formula	symmetry	system	method	share of sunlight that a flat surface absorbs [%]	transmittance of daylight through a film 10 nm thick [%]	width of the hyperbolic range of photon energy [eV]	contrast of the reflectance between polarisations at 633 nm [points]	mean absorption of a small sphere in water from 400 to 700 nm [μm² per μm³]	mean absorption of a small sphere in water from 700 to 1350 nm [μm² per μm³]
Ga2VO4	Imma, No. 74	wavelength: 633, thickness: 10	DFT-r2SCAN	87	87	0.00	3	4.2	3.6